Calculated properties

NaZnSb (No. 61)
functional: G0W0 with spin-orbit coupling
computed band gap: 0.74 eV

CdZnTeS (No. 156)
functional: HSE06
computed band gap: 1.47 eV

Cu2HgSnTe3S (Cm)
functional: r²SCAN+rVV10
computed band gap: 0.00 eV

ScFeCo$_{4}$ZnGa (No. 109)
functional: PBEsol
computed band gap: 0.00 eV